Computed values

[HSE] tetragonal ScInN₂(110) surface (P4/mmm), thickness t = 11.3 Å: calculated band gap Eg = 1.0 eV
[AM05] tetragonal NaAgLi₂Se₂ (P4̄m2): volume per atom = 21 Å^3/atom
[LDA] Sr4PtAu3As4 (P63/mmc), neutral H interstitial, 24-atom cell, from the pure elements (remark: doubtful: it includes the strain energy of another functional's geometry): formation energy E_f = -0.1 eV
[LDA] monoclinic MgH₄ZnO₄ (P2/m), sheet, 1 layer thick: E_f = -1.7 eV per atom
[PET-OMAD-S (machine-learned potential)] cubic RuPd₃ (Pm3̄m): bulk elastic modulus = 224 GPa
[r²SCAN] orthorhombic GaAlP₂(010) surface (Pmc2₁), thickness t = 13.3 Å: E_surf = 0.9 J m-2
[GGA-PBE] cubic PbGe(110) surface (F4̄3m), thickness t = 11.4 Å (remark: doubtful): DOS within ~0.2 eV of EF = 0.235 states/eV per atom
[HSEsol] SiO₂, (001) film, ≈9 Å thick, O → Se substitution at the outermost O sites: calculated band gap Eg = 3.5 eV
[r2SCAN+D3(BJ)-ATM] monoclinic HfTi₃Si₃Ge (Pm), substitutional Ta on the Ti site (site 3 of 3), 1 of 12 replaced (remark: doubtful: it includes the strain energy of another functional's geometry): substitution energy E_sub = 0.7 eV
[RPBE] W2S3Se (Pmm2): calculated maximum bandgap in the neighbourhood of the Fermi energy = 0.896 eV, calculated HOMO-LUMO energy gap ΔEHL = 0.896 eV
[PBE0@PBE] 3R-MoSe₂ (R3m), sheet, thickness of 4 layers (remark: doubtful): ionization energy = 5.5 eV
[LDA] TlSe-type TlInTe2 (I4/mcm), (101) surface, 5.4 Å film: ionization energy = 5.1 eV